Calculated properties

The (001) facet of pyrite-type FeTe<sub>2</sub> (15.4 Å thick film) was studied in vdW-DF3-opt2, where its E<sub>vac</sub> − E<sub>VBM</sub> equals 4.86 eV.
Within r²SCAN+D3(BJ), Bi substituting for P in HgAsP (P3m1) (1 in 9) is found to have a lattice parameter a of 3.463 Å, a c-axis lattice parameter of 7.286 Å, an average distance from the dopant site to its 3 nearest neighbors of 2.786 Å and an atomic volume change ΔΩ/Ω<sub>0</sub> of 0.975 %.
Within HSE06, AgCu<sub>2</sub>GaTe<sub>4</sub> (Amm2) is found to have a DOS near E<sub>F</sub> (about ±0.4 eV) of 0.397 states/eV per atom.
Within r2SCAN, a Bi dopant on a Ca site in pyrochlore Ca<sub>2</sub>Ta<sub>2</sub>O<sub>7</sub> (1 out of 8) is found to have a lattice parameter a of 10.46 Å, an average distance from the dopant site to its 2 nearest neighbors of 2.278 Å and an atomic volume change ΔΩ/Ω<sub>0</sub> of 0.682 %.
Within SOGGA, W3MoGe2Si6 (C2/m) (remark: doubtful: it includes the strain energy of another functional's geometry) is found to have an enthalpy of formation of -0.46 eV/atom.
InGa2Al3P6 (C2) was studied in LDA, where its conduction-band effective mass equals 0.36 mₑ.
Within HSE06, Ba4Mg2AsO5 (C2) (close pair) (remark: doubtful: the moment doesn't fit the electron count, so bands are partly filled on this k-mesh) is found to have a calculated electronic gap between occupied and empty levels of 0.000 eV, a total magnetization of the cell of 1 μB and a maximum local spin moment of 0.308 μB.
TiWCu (P4/nmm) was studied in r2SCAN, where its V/N equals 14.6 Å3/atom.
A neutral Sn vacancy (6-fold site) in SnSTe (Imma) (36-atom cell, from the pure elements) was studied in r2SCAN, where its defect formation energy equals 2.04 eV.
Within PBEsol, Co<sub>2</sub>PtCu<sub>2</sub>Al<sub>3</sub> (Pmm2) is found to have a V/N of 12.2 Å3/atom.
A Cd dopant on a Zr site in rock-salt ZrC (1 out of 16) was studied in r2SCAN, where its ΔE<sub>sub</sub> equals 6.75 eV.
A Sn dopant on a Sc site in wolframite-type ScTaO<sub>4</sub> (P2/c) (1 out of 4) was studied in HSE06, where its ΔE<sub>sub</sub> equals 7.42 eV.
A (010) thin film of Sc<sub>3</sub>Sb<sub>2</sub>Te (around 12 Å thick, {110} surface in the parent cubic setting, substitutional Nb on the outermost Sb sites) was studied in HSE03, where its calculated energy band gap equals 0.00 eV.
CdSnCl<sub>6</sub> (R-3) was studied in BEEF-vdW (remark: doubtful: it includes the strain energy of another functional's geometry), where its enthalpy of formation equals -1.05 eV/atom.
Within r²SCAN+D3(BJ), a neutral missing S atom (site 1 of 5) in Hf<sub>2</sub>Zr<sub>2</sub>TaS<sub>10</sub> (P-3m1) (simulation box of 45 atoms) is found to have a mean outward relaxation of the nearest neighbours around the defect of 0.281 Å and a maximum change in position of a host atom of 0.302 Å.
Cd<sub>9</sub>SnSe<sub>8</sub> (R3m) (widely separated impurity pair) was studied in PBE0-1/3, where its total magnetization of the cell equals 4 μB and its maximum local spin moment equals 0.477 μB.